First-principles data

a RhAl/ZrO2/RhAl capacitor (polar Pca2_1 (001) film, (110) electrodes, short-circuited) (8 cation planes thick, CsCl-type RhAl strained to fit the film, abrupt single-domain model, polarization counted from cubic fluorite, polarized from bottom to top, with one O moved from the film's outermost layer into the electrode at the bottom interface, one per 80 Å², neutral cell) was studied in PBEsol on r2SCAN+rVV10 geometries (remark: the same calculation in r2SCAN+rVV10 missed its lab check; the moved atom left the layer that it was put in), where its ΔE for O transfer (film → electrode) equals 1.34 eV.
a shorted capacitor of polar (Pca21) ZrO2 (001) between Si-ended WSi2(001) electrodes (8 cation planes thick, tetragonal WSi2 strained to fit the film, abrupt single-domain model, polarization counted from cubic fluorite, polarized from bottom to top, with one O moved from the film's outermost layer into the electrode at the bottom interface, one per 53 Å², neutral cell) was studied in PBEsol with a finer k-mesh on r2SCAN+rVV10 geometries (remark: the same calculation in r2SCAN+rVV10 missed its lab check), where its ΔE for O transfer (film → electrode) equals 3.42 eV.